Calculated properties

crystal & space group & system & functional & remark & result \\
\hline
monoclinic Ni$_2$PtAu$_9$ & C2/m & - & HSE06 & - & magnetization M 0.2 μ_B/atom \\
hexagonal TiTa$_3$N$_4$ & P$\bar{6}$m2 & - & RPA@r2SCAN & doubtful: it includes the strain energy of another functional's geometry & heat of formation -1.2 eV/atom \\
tetragonal BAl$_4$As$_4$Sb & I$\bar{4}$m2 & - & r²SCAN & - & crystallographic density D$_x$ 4.045 g cm⁻³; ⟨d$_{NN}$⟩ 2.404 angstrom; lattice parameter along the a axis 3.943 angstrom; lattice parameter c 28.53 angstrom; average nearest-neighbor distance at the 4-coordinate B site 2.266 angstrom \\
rhombohedral MgCdPd$_3$Si & R3m & - & MACE-MPA-0 (machine-learned potential) & - & bulk modulus K 116 GPa \\
tetragonal KLi$_2$F$_3$ & I4/mmm & - & r²SCAN & - & mean atomic volume 11 Å³/atom \\
tetragonal Cu$_2$OSe & I$\bar{4}$2d & - & PBEsol+DMFT & - & maximum dynamically screened moment of a d shell in the paramagnetic state 0.011 Bohr magnetons; highest instantaneous on-site magnetic moment of the d electrons 0.401 Bohr magnetons; quasi-particle mass in units of the bare band mass 1.007 \\
tetragonal In$_2$Ga$_2$AlAs$_5$ & I$\bar{4}$m2 & - & r²SCAN & - & mean atomic volume 25 Å³/atom \\
trigonal InAlWO6 & P-31c & +1% biaxial strain in the (0001) plane & r²SCAN & - & lattice parameter along the a axis 5.032 angstrom; lattice parameter c 9.097 angstrom; crystallographic density D$_x$ 7.019 g cm⁻³; ⟨d$_{NN}$⟩ 1.941 angstrom; shortest Al–X distance (X in the first shell) 1.908 angstrom; longest Al bond length in the first coordination shell 1.908 angstrom \\